With r2SCAN, we obtain for an O atom (bonded to 1 In and 2 Ga; 2.50 Å from the defect) at an O vacancy holding two H (charge 0; as two H on metals; the missing O was bonded to 1 In, 1 Ga and 1 Zn; nearest metals Zn at 2.1 Å, In at 2.1 Å, Zn at 2.7 Å, Ga at 3.0 Å and Ga at 3.1 Å) in a-InGaZnO₄ model prepared by cooling at 3 K/ps (remark: such values missed their lab check; a learned potential made the glass) a ¹⁷O NMR quadrupolar coupling parameter C_Q of 5.52 MHz and an electric field gradient asymmetry parameter of 0.45.